DFT results

r2SCAN+rVV10//rev-vdW-DF2 run on reaction Ta(CH3)* → Ta* + CH3* on N-terminated ε-TaN(10-11) (remark: this method puts whole depositions too far uphill) finished: reaction energy with each species adsorbed separately = 0.55 eV
r2SCAN on r2SCAN+rVV10 geometries run on clean Si-Co-Si trilayer-terminated CoSi2(111), surface Co atom (bonded to 7 Si, and to C of the adsorbate; 0.3 Å below the adsorbate-free surface's top heavy atom) beside intact adsorbed W(CO)6, at a coverage of 0.91/nm² (remark: partly dissociated, with a bond stretched by over 18%; at best metastable, as a reacted form is lower) finished: net Bader charge of the cobalt atom in the ground state = -0.69 e, final-state Bader charge of Co, including the core-hole charge = -0.50 e